Calculations on a neutral vacancy on the titanium sublattice (V$_\text{Ti}$) in Co$_3$Ru$_3$TiW in No. 99 (supercell of 32 atoms) with HSE06 hybrid DFT yield a density of states within about 0.4 eV of the Fermi energy of 0.669 states/eV per atom. Calculations on Ag$_3$SnSr$_2$Zn$_4$ in No. 21 with r2SCAN meta-GGA yield a density of states within about 0.4 eV of the Fermi energy of 0.432 states/eV per atom. Calculations on a neutral vacancy on the tantalum sublattice (V$_\text{Ta}$) in CoFeTaTi in No. 216 (supercell of 32 atoms) with r²SCAN+rVV10 (remark: doubtful) yield a density of states within about 0.4 eV of the Fermi energy of 0.555 states/eV per atom, a spin polarization near the Fermi level of 51.06 %, a net magnetic moment of the simulation cell (spin only) of 11.66 Bohr magnetons and a maximum local spin moment of 1.418 Bohr magnetons. Calculations on a neutral vacancy on the copper sublattice (V$_\text{Cu}$) in AuCu$_4$Hf in No. 216 (supercell of 24 atoms) with HSE06 hybrid DFT yield a density of states within about 0.4 eV of the Fermi energy of 0.316 states/eV per atom. Calculations on a neutral vacancy on the silicon sublattice (V$_\text{Si}$) (site 1 of 5) in GeRu$_8$Si$_7$ in No. 123 (supercell of 32 atoms) with MGGAC yield a density of states within about 0.4 eV of the Fermi energy of 0.226 states/eV per atom. With MS0, we obtain for NiAs-type PtSn a density of states within about 0.4 eV of the Fermi energy of 0.359 states/eV per atom. Calculations on Ge$_2$Hf$_3$ in No. 127 with HSE06 hybrid DFT yield a density of states within about 0.4 eV of the Fermi energy of 0.490 states/eV per atom. Calculations on C$_3$Ta$_2$TiV$_3$ in No. 156 with optB88-vdW yield a density of states within about 0.4 eV of the Fermi energy of 0.647 states/eV per atom. With r2SCAN meta-GGA, we obtain for aluminum substituting for tin (Al$_\text{Sn}$) (9-fold site) in NiSn$_5$Y$_3$ in No. 157 (substituted fraction x = 1/15) a density of states within about 0.4 eV of the Fermi energy of 0.553 states/eV per atom. Calculations on Co$_7$Fe$_4$Pt$_3$ in No. 99 with HSE06 hybrid DFT yield a density of states within about 0.4 eV of the Fermi energy of 0.287 states/eV per atom, a spin polarization near the Fermi level of -29.74 % and a maximum local spin moment of 3.322 Bohr magnetons. With GGA-PBEsol, we obtain for a neutral vacancy on the tungsten sublattice (V$_\text{W}$) in MnO$_4$W in No. 2 (supercell of 36 atoms) a density of states within about 0.4 eV of the Fermi energy of 0.199 states/eV per atom, a spin polarization near the Fermi level of 36.59 %, a net magnetic moment of the simulation cell (spin only) of 1.998 Bohr magnetons and a maximum local spin moment of 4.101 Bohr magnetons. With TM, we obtain for gold substituting for palladium (Au$_\text{Pd}$) in Ge$_2$Ni$_2$PdPt in No. 99 (substituted fraction x = 1/4) a density of states within about 0.4 eV of the Fermi energy of 0.297 states/eV per atom. With TM, we obtain for CoSiTa in No. 62 a density of states within about 0.4 eV of the Fermi energy of 0.436 states/eV per atom. Calculations on Hf$_4$N$_4$TiV in No. 8 with DFT-LDA yield a density of states within about 0.4 eV of the Fermi energy of 0.460 states/eV per atom. With HSE03, we obtain for Cu$_2$GeTe$_3$ in No. 43 a density of states within about 0.4 eV of the Fermi energy of 0.102 states/eV per atom. With HSE06 hybrid DFT, we obtain for Ga$_8$InZn$_6$ in No. 148 a density of states within about 0.4 eV of the Fermi energy of 0.291 states/eV per atom. With r2SCAN meta-GGA, we obtain for copper substituting for silver (Cu$_\text{Ag}$) in Ag$_2$BeSnTe$_4$ in No. 121 (substituted fraction x = 1/8) (remark: doubtful: the average over energy may be far from the value at the Fermi level itself, and can even change the other way) a density of states within about 0.4 eV of the Fermi energy of 0.186 states/eV per atom. Calculations on AlB$_{35}$Nb$_{18}$ in No. 160 with HSE06 hybrid DFT yield a density of states within about 0.4 eV of the Fermi energy of 0.293 states/eV per atom. Calculations on lead substituting for germanium (Pb$_\text{Ge}$) (8-fold site) in Ca$_5$Ge$_3$ in No. 140 (substituted fraction x = 1/12) with HSEsol yield a density of states within about 0.4 eV of the Fermi energy of 0.377 states/eV per atom. Calculations on gallium substituting for aluminum (Ga$_\text{Al}$) (site 4 of 4) in Ag$_2$Al$_9$Ti in No. 123 (doped with 11.1% gallium) with GGA-PBEsol yield a density of states within about 0.4 eV of the Fermi energy of 0.418 states/eV per atom. Calculations on a neutral vacancy on the indium sublattice (V$_\text{In}$) in Au$_5$Ca$_4$In in No. 123 (supercell of 40 atoms) with optPBE-vdW yield a density of states within about 0.4 eV of the Fermi energy of 0.537 states/eV per atom. With r²SCAN+SOC, we obtain for lithium substituting for zinc (Li$_\text{Zn}$) in LaPt$_4$Zn in No. 65 (substituted fraction x = 1/6) a density of states within about 0.4 eV of the Fermi energy of 0.439 states/eV per atom. With r²SCAN+SOC, we obtain for Ti5TaC5 in P-1 a density of states within about 0.4 eV of the Fermi energy of 0.347 states/eV per atom. With DFT-LDA, we obtain for CuRu$_4$Ta$_3$ in No. 47 a density of states within about 0.4 eV of the Fermi energy of 0.457 states/eV per atom. With GGA-PBEsol, we obtain for cadmium substituting for indium (Cd$_\text{In}$) in Ag$_7$In in No. 225 (substituted fraction x = 1/4) a density of states within about 0.4 eV of the Fermi energy of 0.255 states/eV per atom. With GGA-PBEsol, we obtain for a neutral Ir vacancy in Y2Ir3Rh in R-3m (24-atom cell) a density of states within about 0.4 eV of the Fermi energy of 0.712 states/eV per atom. With AM05, we obtain for WMoGe2Si2 in Amm2 a density of states within about 0.4 eV of the Fermi energy of 0.184 states/eV per atom. With HSE06 hybrid DFT, we obtain for neutral platinum on the cobalt site (Pt$_\text{Co}$) (site 3 of 5) in Co$_5$Pt$_7$ in No. 8 (supercell of 36 atoms) (remark: doubtful: the cells may be in different spin or electronic states, so their differences needn't come from the stated change) a density of states within about 0.4 eV of the Fermi energy of 0.364 states/eV per atom, a spin polarization near the Fermi level of -13.46 %, a net magnetic moment of the simulation cell (spin only) of 36.84 Bohr magnetons and a maximum local spin moment of 2.428 Bohr magnetons. Calculations on neutral titanium on the zirconium site (Ti$_\text{Zr}$) (site 3 of 3) in N$_8$Ti$_3$Zr$_5$ in No. 10 (supercell of 32 atoms) with DFT-LDA yield a density of states within about 0.4 eV of the Fermi energy of 0.393 states/eV per atom. Calculations on Ge$_3$SiSn$_3$ in No. 8 with GGA-PBEsol yield a density of states within about 0.4 eV of the Fermi energy of 0.116 states/eV per atom. With r²SCAN+SOC, we obtain for phosphorus substituting for arsenic (P$_\text{As}$) in As$_2$HfS$_2$Zr in No. 5 (substituted fraction x = 1/10) a density of states within about 0.4 eV of the Fermi energy of 0.161 states/eV per atom. Calculations on InSbSe4 in P2/m with HSE06+D3(BJ) yield a density of states within about 0.4 eV of the Fermi energy of 0.421 states/eV per atom.